DFT results

[r²SCAN+rVV10] Bi10Te3 (R-3m): per-atom electron population of the occupied Bi(6s) states = 1.9, bismuth 6s band centre (filled states only, Fermi level at zero) = -11.01 eV, per-atom electron population of the occupied Bi(6p) states = 3.0, bismuth 6p band centre (filled states only, Fermi level at zero) = -2.87 eV, per-atom electron population of the occupied Te(5s) states = 1.9, tellurium 5s band centre (filled states only, Fermi level at zero) = -11.61 eV
[r²SCAN] Y3Ir2PdAl3 (P-62m): Y-4d N(EF) per eV per Y atom = 0.61, Ir-5d N(EF) per eV per Ir atom = 0.39, Pd-4d N(EF) per eV per Pd atom = 0.16, Al-3p N(EF) per eV per Al atom = 0.47